DFT results

(In, Ta) co-doped anatase TiO2 (1 In_Ti + 1 Ta_Ti in 8 f.u.) (most stable ordering identified (P-42m), optimized at zero stress) was studied in r2SCAN+rVV10 (remark: not checked against measurements; its symmetry isn't settled), where its share of O in the valence band edge equals 0.96 and its share of Ti in the conduction band edge equals 0.98. Within r2SCAN+rVV10, rutile TiO2 with 4 interstitial H and 1 Ti vacancy in 8 formula units (most favorable arrangement found, P1 symmetry, no external stress) (remark: not checked against measurements) is found to have a share of O in the valence band edge of 0.97, a share of Ti in the conduction band edge of 0.92 and a share of O in the conduction band edge of 0.07. Within r2SCAN+rVV10, anatase-structured TiO2 (epitaxial (001) film, 0% in-plane biaxial strain, I41/amd symmetry) (remark: not checked against measurements) is found to have a share of O in the valence band edge of 0.97 and a share of Ti in the conduction band edge of 0.98. Hf-doped rutile TiO2 (1 Hf replacing Ti in 8 formula units) (epitaxial (110) film, +2% in-plane biaxial strain, C2/m symmetry) was studied in r2SCAN+rVV10 (remark: not checked against measurements; for one orientation of the dopants; its symmetry isn't settled), where its share of O in the valence band edge equals 0.99 and its share of Ti in the conduction band edge equals 0.95. anatase TiO2:Si (1 Si_Ti per 8 f.u.) ((101) thin film, +2% in-plane biaxial strain, Cm symmetry) was studied in r2SCAN+rVV10 (remark: not checked against measurements), where its share of O in the valence band edge equals 0.95, its share of Ti in the valence band edge equals 0.05 and its share of Ti in the conduction band edge equals 0.98. Within r2SCAN+rVV10, perovskite (SrZrO3)_8 containing 2 substitutional Ba at Sr positions (one SQS supercell relaxed to zero stress, P21/m symmetry) (remark: not checked against measurements) is found to have a share of O in the valence band edge of 0.96, a share of Zr in the conduction band edge of 0.85, a share of O in the conduction band edge of 0.07 and a share of Sr in the conduction band edge of 0.06. (Al, P) co-doped anatase TiO2 (1 Al_Ti + 1 P_Ti in 16 f.u.) (most favorable arrangement found, P1 symmetry, no external stress) was studied in r2SCAN+rVV10 (remark: not checked against measurements), where its share of O in the valence band edge equals 0.96 and its share of Ti in the conduction band edge equals 0.97. SrTiO3 (perovskite) ((111) epi layer, fully strained to SrMoO3, sp. gr. C1c1) was studied in r2SCAN+rVV10 (remark: not checked against measurements; functionals give different space groups), where its share of O in the valence band edge equals 0.98, its share of Ti in the conduction band edge equals 0.90 and its share of O in the conduction band edge equals 0.06.